r2SCAN predicts that La2Ni5B4 (C2/m) has a formation energy of -0.48 eV per atom.